wurtzite ZnO, (Va_O–N_O) defect complex, Cs geometry, charge q = -1
functional: HSE06 at r²SCAN's lattice
mean N–Zn distance (defect N to 4 Zn neighbours): 1.917 Å